DFT results

Compound; Space group; Case; Method; Remark; Isotropic component of the ¹⁷⁷Hf hyperfine tensor [MHz]; ¹⁷⁷Hf dipolar HFC A_dip (A∥ = A_iso + 2A_dip) [MHz]
monoclinic HfO2; P21/c, No. 14; complex formed by a S dopant on an O site and the F interstitial (S_O–F_i), charge 0, spin 1/2, on the O site with 3 Hf at a mean 2.08 Å, about C1 symmetry, nucleus: Hf with 7 O at 2.10 to 2.25 Å and 1 S at 2.55 Å, 2.55 Å from the atom with the most spin; PBEsol on HSE06 geometries; "this charge is never the stable one; the isotropic part lacks core polarization"; -9.49; 0.57